DFT results

- scandium hafnium oxide (Sc2HfO5) (space group C2/c): SevenNet-0 (machine-learned potential) V/N 12.6 Å^3/atom